Computed values

HSE06 + one-dimensional multiphonon theory run on 4H-SiC [P63mc], As on Si's site next to vanadium (V, which isn't a vacancy) on Si's site, on the hexagonal site of Si and the quasi-cubic site of Si, net spin 1 μB at charge +1 and 2 μB at charge 0 (remark: from an extrapolated curve; other routes probably dominate; such values missed their lab check badly, and real capture can be far faster) finished: direct multiphonon hole capture cross-section at room temperature, charge state 0 = 6.1e-21 cm², direct multiphonon hole capture cross-section at 150 K, charge state 0 = 5.9e-21 cm², direct multiphonon hole capture cross-section at 450 K, charge state 0 = 1.1e-20 cm², hole trapping coefficient at room temperature via direct multiphonon emission, trap charge state 0 prior to capture = 5.6e-14 cm³/s, thermal activation energy of σ_p near 300 K, hole capture by the defect in charge state 0 = 0.02 eV
HSE06 + one-dimensional multiphonon theory run on sapphire (aluminium oxide), carbon incorporated on the oxygen sublattice (CO), N↑ − N↓ equivalent to 0 μB at q = +2 and 1 μB at q = +1 (remark: it has rearranged away from the named sites; a lower electronic state was found; one charge is never the lowest (negative U); the carrier changes its orbital on the way; depends on where the coupling is taken; such values missed their lab check badly, and real capture can be far faster) finished: direct multiphonon hole capture cross-section at room temperature, charge state +1 = 4.5e-21 cm², direct multiphonon hole capture cross-section at 150 K, charge state +1 = 4.4e-22 cm², direct multiphonon hole capture cross-section at 450 K, charge state +1 = 1.6e-20 cm², hole trapping coefficient at room temperature via direct multiphonon emission, trap charge state +1 prior to capture = 3.5e-14 cm³/s, thermal activation energy of σ_p near 300 K, hole capture by the defect in charge state +1 = 0.08 eV
HSE06 + one-dimensional multiphonon theory run on monoclinic HfO2 [P21/c], La on Hf's site next to interstitial Cu, net spin 1 μB at charge +1 and 0 μB at charge 0 (remark: one vibration describes it poorly; other routes probably dominate; such values missed their lab check badly, and real capture can be far faster) finished: electron trapping cross-section at room temperature, direct multiphonon mechanism, trap charge +1 before capture = 2.4e-22 cm², electron trapping cross-section at 150 K, direct multiphonon mechanism, trap charge +1 before capture = 7.6e-23 cm², electron trapping cross-section at 450 K, direct multiphonon mechanism, trap charge +1 before capture = 1.3e-21 cm², nonradiative electron capture coefficient at room temperature, direct multiphonon emission, for a center initially in charge state +1 = 2.3e-15 cm³/s, activation energy of the electron capture cross-section near 300 K, charge state +1 = 0.08 eV
HSE06 + one-dimensional multiphonon theory run on wurtzite GaN [P63mc], Si on Ga's site next to a vacancy of Ga, net spin 1 μB at charge -1 and 0 μB at charge -2 (remark: from an extrapolated curve; other routes probably dominate; such values missed their lab check badly, and real capture can be far faster) finished: direct multiphonon hole capture cross-section at room temperature, charge state -2 = 1.7e-20 cm², direct multiphonon hole capture cross-section at 150 K, charge state -2 = 9e-21 cm², direct multiphonon hole capture cross-section at 450 K, charge state -2 = 6.4e-20 cm², hole trapping coefficient at room temperature via direct multiphonon emission, trap charge state -2 prior to capture = 1.7e-13 cm³/s, thermal activation energy of σ_p near 300 K, hole capture by the defect in charge state -2 = 0.06 eV
HSE06 + one-dimensional multiphonon theory run on tetragonal rutile stannic oxide, gold incorporated on the tin sublattice (AuSn), N↑ − N↓ equivalent to 0 μB at q = +1 and 1 μB at q = 0 (remark: the carrier changes its orbital on the way; other routes probably dominate; such values missed their lab check badly, and real capture can be far faster) finished: direct multiphonon hole capture cross-section at room temperature, charge state 0 = 4.4e-21 cm², direct multiphonon hole capture cross-section at 150 K, charge state 0 = 3.1e-21 cm², direct multiphonon hole capture cross-section at 450 K, charge state 0 = 7.1e-21 cm², hole trapping coefficient at room temperature via direct multiphonon emission, trap charge state 0 prior to capture = 4.4e-14 cm³/s, thermal activation energy of σ_p near 300 K, hole capture by the defect in charge state 0 = 0.03 eV
DD-r²SCAN + one-dimensional multiphonon theory with HSE06 coupling run on beta-silicon nitride, oxygen in an interstitial position adjacent to oxygen in an interstitial position (O_i–O_i), μ_tot(q = 0) = 0 μB, μ_tot(q = -1) = 1 μB, q = 0 in a metastable atomic configuration (remark: from an extrapolated curve; such values missed their lab check badly, and real capture can be far faster) finished: direct multiphonon hole capture cross-section at room temperature, charge state -1 = 1.3e-15 cm²
DD-r²SCAN + one-dimensional multiphonon theory with HSE06 coupling run on silicon (Si), carbon in an interstitial position adjacent to a substitutional gold atom (C_i–Au_Si), N↑ − N↓ equivalent to 2 μB at q = +1 and 1 μB at q = 0 (remark: the same atoms are lower as another defect; the spin is unsure; the carrier changes its orbital on the way; from an extrapolated curve; such values missed their lab check badly, and real capture can be far faster) finished: direct multiphonon hole capture cross-section at room temperature, charge state 0 = 4.3e-14 cm²
HISS + one-dimensional multiphonon theory with HSE06 coupling run on cubic yttrium(III) oxide [Ia-3], zinc incorporated on the yttrium sublattice (ZnY), 6-fold O-coordinated Y site, mean distance 2.28 Å, total magnetic moment 3 μB for q = +2 and 2 μB for q = +1, metastable configuration for q = +2 (remark: the same atoms are lower as another defect; the carrier changes its orbital on the way; the host also self-traps holes; such values missed their lab check badly, and real capture can be far faster) finished: direct multiphonon hole capture cross-section at room temperature, charge state +1 = 1.4e-20 cm²
HISS + one-dimensional multiphonon theory with HSE06 coupling run on monoclinic ZrO2 [P21/c], interstitial N, net spin 1 μB at charge 0 and 0 μB at charge -1, in a metastable form at charge 0 (remark: one charge is never the lowest (negative U); the host also self-traps holes; other routes probably dominate; depends on where the coupling is taken; such values missed their lab check badly, and real capture can be far faster) finished: direct multiphonon hole capture cross-section at room temperature, charge state -1 = 5.4e-18 cm²
HISS + one-dimensional multiphonon theory with HSE06 coupling run on α-quartz SiO2 [P3221], C on O's site next to a vacancy of O, net spin 1 μB at charge -1 and 0 μB at charge -2 (remark: the repulsion is overstated; such values missed their lab check badly, and real capture can be far faster) finished: electron trapping cross-section at room temperature, direct multiphonon mechanism, trap charge -1 before capture = 2e-18 cm²
DD-r²SCAN + one-dimensional multiphonon theory with HSE06 coupling run on zinc(II) oxide (ZnO), cobalt incorporated on the zinc sublattice (CoZn), N↑ − N↓ equivalent to 4 μB at q = +1 and 3 μB at q = 0 (remark: other routes probably dominate; depends on where the coupling is taken; such values missed their lab check badly, and real capture can be far faster) finished: electron trapping cross-section at room temperature, direct multiphonon mechanism, trap charge +1 before capture = 1.3e-19 cm²
DD-r²SCAN + one-dimensional multiphonon theory with HSE06 coupling run on CuAu-I ordered In0.5Ga0.5As, ruthenium incorporated on the gallium sublattice (RuGa), N↑ − N↓ equivalent to 0 μB at q = +1 and 1 μB at q = 0 (remark: other routes probably dominate; such values missed their lab check badly, and real capture can be far faster) finished: electron trapping cross-section at room temperature, direct multiphonon mechanism, trap charge +1 before capture = 8.5e-17 cm²
HISS + one-dimensional multiphonon theory with HSE06 coupling run on InGaZnO4 [P2/m], F on O's site next to Li on Zn's site, with its cations ordered, on the O site with 3 In + 1 Zn neighbours at a mean 2.12 Å, net spin 1 μB at charge +1 and 0 μB at charge 0, in a metastable form at charge +1 (remark: other routes probably dominate; such values missed their lab check badly, and real capture can be far faster) finished: electron trapping cross-section at room temperature, direct multiphonon mechanism, trap charge +1 before capture = 3.3e-24 cm²
HISS + one-dimensional multiphonon theory with HSE06 coupling run on ordered Hf0.5Zr0.5O2 [Pc], zirconium monovacancy adjacent to an oxygen monovacancy (VZr–VO), O site, CN = 2 Hf + 1 Zr, ⟨d⟩ = 2.11 Å, M = 0 μB (q = +2) and 1 μB (q = +1), metastable geometry for q = +2 (remark: a lower electronic state was found; one vibration describes it poorly; the host also self-traps holes; such values missed their lab check badly, and real capture can be far faster) finished: direct multiphonon hole capture cross-section at room temperature, charge state +1 = 2.4e-23 cm²
HISS + one-dimensional multiphonon theory with HSE06 coupling run on wurtzite AlN [P63mc], C on N's site next to a vacancy of Al, net spin 0 μB at charge 0 and 1 μB at charge -1, in a metastable form at charge 0 (remark: one charge is never the lowest (negative U); the same atoms are lower as another defect; a lower electronic state was found; other routes probably dominate; such values missed their lab check badly, and real capture can be far faster) finished: direct multiphonon hole capture cross-section at room temperature, charge state -1 = 5e-15 cm²
DD-r²SCAN + one-dimensional multiphonon theory with HSE06 coupling run on bixbyite indium sesquioxide [Ia-3], hydrogen in an interstitial position adjacent to zinc incorporated on the indium sublattice (H_i–Zn_In), 6-fold O-coordinated In site, mean distance 2.19 Å, total magnetic moment 1 μB for q = +1 and 0 μB for q = 0, metastable configuration for q = 0 (remark: the carrier changes its orbital on the way; the host also self-traps holes; from an extrapolated curve; such values missed their lab check badly, and real capture can be far faster) finished: direct multiphonon hole capture cross-section at room temperature, charge state 0 = 4.8e-15 cm²
HSE06 + one-dimensional multiphonon theory run on monoclinic gallia, bromine incorporated on the oxygen sublattice (BrO), O site surrounded by 3 Ga atoms averaging 1.91 Å away, m_tot(q = +3) = 0 μB, m_tot(q = +2) = 1 μB (remark: one charge is never the lowest (negative U); from an extrapolated curve; other routes probably dominate; such values missed their lab check badly, and real capture can be far faster) finished: electron trapping cross-section at room temperature, direct multiphonon mechanism, trap charge +3 before capture = 4.7e-15 cm², electron trapping cross-section at 150 K, direct multiphonon mechanism, trap charge +3 before capture = 4e-15 cm², electron trapping cross-section at 450 K, direct multiphonon mechanism, trap charge +3 before capture = 6.6e-15 cm², nonradiative electron capture coefficient at room temperature, direct multiphonon emission, for a center initially in charge state +3 = 1.1e-07 cm³/s, activation energy of the electron capture cross-section near 300 K, charge state +3 = 0.02 eV
r²SCAN + one-dimensional multiphonon theory with HSE06 coupling run on rutile titania [P4_2/mnm], nickel incorporated on the titanium sublattice (NiTi), N↑ − N↓ equivalent to 1 μB at q = -1 and 2 μB at q = -2 (remark: the carrier changes its orbital on the way; depends on the cell's size; such values missed their lab check badly, and real capture can be far faster) finished: electron trapping cross-section at room temperature, direct multiphonon mechanism, trap charge -1 before capture = 1.6e-16 cm²
HSE06 + one-dimensional multiphonon theory run on gallium(III) phosphide (GaP), vanadium incorporated on the gallium sublattice, N↑ − N↓ equivalent to 2 μB at q = 0 and 3 μB at q = -1 (remark: from an extrapolated curve; other routes probably dominate; such values missed their lab check badly, and real capture can be far faster) finished: electron trapping cross-section at room temperature, direct multiphonon mechanism, trap charge 0 before capture = 1.7e-18 cm², electron trapping cross-section at 150 K, direct multiphonon mechanism, trap charge 0 before capture = 7.4e-20 cm², electron trapping cross-section at 450 K, direct multiphonon mechanism, trap charge 0 before capture = 1.3e-17 cm², nonradiative electron capture coefficient at room temperature, direct multiphonon emission, for a center initially in charge state 0 = 3.2e-11 cm³/s, activation energy of the electron capture cross-section near 300 K, charge state 0 = 0.13 eV
DD-r²SCAN + one-dimensional multiphonon theory with HSE06 coupling run on hexagonal lanthanum(III) oxide [P-3m1], germanium incorporated on the lanthanum sublattice (GeLa), μ_tot(q = 0) = 1 μB, μ_tot(q = -1) = 0 μB, q = 0 in a metastable atomic configuration (remark: one charge is never the lowest (negative U); the host also self-traps holes; other routes probably dominate; such values missed their lab check badly, and real capture can be far faster) finished: direct multiphonon hole capture cross-section at room temperature, charge state -1 = 1.4e-20 cm²
HSE06 + one-dimensional multiphonon theory run on indium(III) phosphide (InP), ruthenium incorporated on the indium sublattice (RuIn), N↑ − N↓ equivalent to 1 μB at q = 0 and 2 μB at q = -1 (remark: other routes probably dominate; such values missed their lab check badly, and real capture can be far faster) finished: electron trapping cross-section at room temperature, direct multiphonon mechanism, trap charge 0 before capture = 4.4e-20 cm², electron trapping cross-section at 150 K, direct multiphonon mechanism, trap charge 0 before capture = 5.5e-20 cm², electron trapping cross-section at 450 K, direct multiphonon mechanism, trap charge 0 before capture = 3.5e-20 cm², nonradiative electron capture coefficient at room temperature, direct multiphonon emission, for a center initially in charge state 0 = 1.8e-12 cm³/s, activation energy of the electron capture cross-section near 300 K, charge state 0 = -0.01 eV
r²SCAN + one-dimensional multiphonon theory with HSE06 coupling run on MgO [Fm-3m], interstitial H, net spin 1 μB at charge 0 and 0 μB at charge -1 (remark: one charge is never the lowest (negative U); other routes probably dominate; such values missed their lab check badly, and real capture can be far faster) finished: direct multiphonon hole capture cross-section at room temperature, charge state -1 = 2.7e-22 cm²